DFT results

Crystal  Symmetry  Method  Ratio of coherence conductivity κc to total lattice thermal conductivity κL at room temperature (BTE with the r2SCAN functional) [%]  Average phonon linewidth-to-frequency ratio at room temperature from the Boltzmann transport equation with r2SCAN [%]
Ca3CoN3  P63/m  Boltzmann equation in r²SCAN  2.68  1.21